[PBE] Hf3N8Nb5 (space group Pmm2), As_N defect (site 2 of 4), 1 in 16 (remark: doubtful: it includes the strain energy of another functional's geometry): substitution energy = 5.37 eV
[r2SCAN+D3(BJ)] Ge2NbO8Sc (space group I-4), Sb_Ge defect (site 1 of 2), 1 in 4 (remark: doubtful: it includes the strain energy of another functional's geometry): substitution energy = 2.50 eV
[PBE] AlN4Y3 (space group R-3m), Ge_N defect (next to 6 Y), 1 in 16 (remark: doubtful: it includes the strain energy of another functional's geometry): substitution energy = 6.03 eV
[MACE-MPA-0 (machine-learned potential)] GaAlN2 (space group Cm), Zn substituting for Ga (site 1 of 3), 1 in 9: substitution energy = 1.41 eV